Simulation summary

ZrRuSb (space group #216)
functional: PBEsol + SOC
superconducting temperature at other mu star (0.10): 7.8 K
superconducting temperature at other mu star (0.16): 4.5 K